Calculated properties

formula & symmetry & case & theory & result \\
\hline
CuAgTiHf & P4mm & - & r2SCAN & computed band gap 0.00 eV \\
Sn2Nb & I4/mcm & - & PBEsol & formation energy -0.17 eV per atom \\
TlMgNaF4 & I4mm & - & PBEsol & formation energy -2.73 eV per atom \\
Cd2SnPbSb4 & I-4 & - & r2SCAN & density 6.016 g/cm³; mean distance to the nearest neighbour 2.840 Å; lattice constant a 6.602 Å; lattice constant c 13.14 Å; mean distance from Sn to its 4 nearest neighbours 2.839 Å; mean distance from Pb to its 4 nearest neighbours 2.924 Å \\
BiHgOTe & C2 & - & TASK & hole mass (harmonic mean over directions) 0.555 m_e \\
Ga3BN2P2 & P-4m2 & - & PBEsol & volume 13.3 Å³ per atom \\
Al3Cu2 & P-3m1 & - & rSCAN & volume 14.5 Å³ per atom \\
TiGeO4 & I-4m2 & -2% biaxial strain in the (001) plane & PET-OMat-S (machine-learned potential) & energy relative to the unstrained cell 7.528 meV/atom; mean in-plane stress, positive in tension -5.353 GPa \\